Computed values

With r2SCAN + spin-orbit coupling, we obtain for Zr(PO4)F (space group C2/c) a spin-orbit-induced spin splitting in the valence band of 0.00 meV, a VB spin-splitting coefficient α of 0.00 eV Å, a magnitude of the conduction-band spin splitting of 0.00 meV and a spin-splitting parameter α of the conduction band of 0.00 eV Å.
Calculations on Cs2KTl3Cl6 (space group C2/m, #12) with r2SCAN + spin-orbit coupling yield a spin-orbit-induced spin splitting in the valence band of 0.00 meV, a VB spin-splitting coefficient α of 0.00 eV Å, a magnitude of the conduction-band spin splitting of 0.00 meV and a spin-splitting parameter α of the conduction band of 0.00 eV Å.
With r2SCAN + spin-orbit coupling, we obtain for Cs3TlO3 (space group C2/m, #12) a spin-orbit-induced spin splitting in the valence band of 0.00 meV, a VB spin-splitting coefficient α of 0.00 eV Å, a magnitude of the conduction-band spin splitting of 0.00 meV and a spin-splitting parameter α of the conduction band of 0.00 eV Å.
Calculations on Na6O(SeO4)2 (space group Fm-3m, #225) with r2SCAN + spin-orbit coupling yield a spin-orbit-induced spin splitting in the valence band of 0.00 meV, a VB spin-splitting coefficient α of 0.00 eV Å, a magnitude of the conduction-band spin splitting of 0.00 meV and a spin-splitting parameter α of the conduction band of 0.00 eV Å.
With r2SCAN + spin-orbit coupling, we obtain for Fr6PoO6 (space group R-3, #148) a spin-orbit-induced spin splitting in the valence band of 0.00 meV, a VB spin-splitting coefficient α of 0.00 eV Å, a magnitude of the conduction-band spin splitting of 0.00 meV and a spin-splitting parameter α of the conduction band of 0.00 eV Å.
With r2SCAN + spin-orbit coupling, we obtain for Cs4RbKBi2 (space group P-6m2, #187) a spin-orbit-induced spin splitting in the valence band of 14 meV, a VB spin-splitting coefficient α of 0.17 eV Å and a magnitude of the conduction-band spin splitting of 0.00 meV.
Calculations on InSnCl3 (space group R-3) with r2SCAN + spin-orbit coupling yield a spin-orbit-induced spin splitting in the valence band of 0.00 meV, a VB spin-splitting coefficient α of 0.00 eV Å, a magnitude of the conduction-band spin splitting of 0.00 meV and a spin-splitting parameter α of the conduction band of 0.00 eV Å.
With r2SCAN + spin-orbit coupling, we obtain for CdTh(AsO4)2 (space group I-4m2, #119) a spin-orbit-induced spin splitting in the valence band of 16 meV, a VB spin-splitting coefficient α of 0.22 eV Å and a magnitude of the conduction-band spin splitting of 0.00 meV.
Calculations on KAg(SO4)2 (space group P-1) with r2SCAN + spin-orbit coupling yield a spin-orbit-induced spin splitting in the valence band of 0.00 meV, a VB spin-splitting coefficient α of 0.00 eV Å, a magnitude of the conduction-band spin splitting of 0.00 meV and a spin-splitting parameter α of the conduction band of 0.00 eV Å.
With r2SCAN + spin-orbit coupling, we obtain for CsRbNa2Br4 (space group P2/m, #10) a spin-orbit-induced spin splitting in the valence band of 0.00 meV, a VB spin-splitting coefficient α of 0.00 eV Å, a magnitude of the conduction-band spin splitting of 0.00 meV and a spin-splitting parameter α of the conduction band of 0.00 eV Å.
With r2SCAN + spin-orbit coupling, we obtain for Sc3GaO6 (space group R-3, #148) a spin-orbit-induced spin splitting in the valence band of 0.00 meV, a VB spin-splitting coefficient α of 0.00 eV Å, a magnitude of the conduction-band spin splitting of 0.00 meV and a spin-splitting parameter α of the conduction band of 0.00 eV Å.
Calculations on Rb2PoCl4 (space group I4/mmm) with r2SCAN + spin-orbit coupling yield a spin-orbit-induced spin splitting in the valence band of 0.00 meV, a VB spin-splitting coefficient α of 0.00 eV Å, a magnitude of the conduction-band spin splitting of 0.00 meV and a spin-splitting parameter α of the conduction band of 0.00 eV Å.
Calculations on Rb3Lu(AsO4)2 (space group P-3m1) with r2SCAN + spin-orbit coupling yield a spin-orbit-induced spin splitting in the valence band of 0.00 meV, a VB spin-splitting coefficient α of 0.00 eV Å, a magnitude of the conduction-band spin splitting of 0.00 meV and a spin-splitting parameter α of the conduction band of 0.00 eV Å.
With r2SCAN + spin-orbit coupling, we obtain for Rb2BaCdSb2 (space group Pmc2_1, #26) a spin-orbit-induced spin splitting in the valence band of 0.00 meV, a VB spin-splitting coefficient α of 0.15 eV Å, a magnitude of the conduction-band spin splitting of 0.00 meV and a spin-splitting parameter α of the conduction band of 0.07 eV Å.
Calculations on Hf2ZrN4 (space group Cmcm, #63) with r2SCAN + spin-orbit coupling yield a spin-orbit-induced spin splitting in the valence band of 0.00 meV, a VB spin-splitting coefficient α of 0.00 eV Å, a magnitude of the conduction-band spin splitting of 0.00 meV and a spin-splitting parameter α of the conduction band of 0.00 eV Å.
Calculations on K2AgCdCl5 (space group Cmc21) with r2SCAN + spin-orbit coupling yield a spin-orbit-induced spin splitting in the valence band of 100 meV, a VB spin-splitting coefficient α of 0.46 eV Å and a magnitude of the conduction-band spin splitting of 0.00 meV.
With r2SCAN + spin-orbit coupling, we obtain for KLaZrO4 (space group P-42_1m, #113) a spin-orbit-induced spin splitting in the valence band of 10 meV and a magnitude of the conduction-band spin splitting of 0.00 meV.
With r2SCAN + spin-orbit coupling, we obtain for C15H18N2O2 (space group P1, #1) a spin-orbit-induced spin splitting in the valence band of 0.00 meV and a magnitude of the conduction-band spin splitting of 0.00 meV.
Calculations on Ba5(AsO4)2(SO4)S (space group Pm, #6) with r2SCAN + spin-orbit coupling yield a spin-orbit-induced spin splitting in the valence band of 0.00 meV and a magnitude of the conduction-band spin splitting of 0.00 meV.
Calculations on RbAuH2F8 (space group C2/m, #12) with r2SCAN + spin-orbit coupling yield a spin-orbit-induced spin splitting in the valence band of 0.00 meV, a VB spin-splitting coefficient α of 0.00 eV Å, a magnitude of the conduction-band spin splitting of 0.00 meV and a spin-splitting parameter α of the conduction band of 0.00 eV Å.
Calculations on CaB12C2 (space group Imma, #74) with r2SCAN + spin-orbit coupling yield a spin-orbit-induced spin splitting in the valence band of 0.00 meV, a VB spin-splitting coefficient α of 0.00 eV Å, a magnitude of the conduction-band spin splitting of 0.00 meV and a spin-splitting parameter α of the conduction band of 0.00 eV Å.
Calculations on LiBiF6 (space group R-3, #148) with r2SCAN + spin-orbit coupling yield a spin-orbit-induced spin splitting in the valence band of 0.00 meV, a VB spin-splitting coefficient α of 0.00 eV Å, a magnitude of the conduction-band spin splitting of 0.00 meV and a spin-splitting parameter α of the conduction band of 0.00 eV Å.
With r2SCAN + spin-orbit coupling, we obtain for YSc(BO3)2 (space group R-3, #148) a spin-orbit-induced spin splitting in the valence band of 0.00 meV, a VB spin-splitting coefficient α of 0.00 eV Å, a magnitude of the conduction-band spin splitting of 0.00 meV and a spin-splitting parameter α of the conduction band of 0.00 eV Å.
Calculations on C7H7N3O3 (space group Pmn21) with r2SCAN + spin-orbit coupling yield a spin-orbit-induced spin splitting in the valence band of 0.00 meV and a magnitude of the conduction-band spin splitting of 0.00 meV.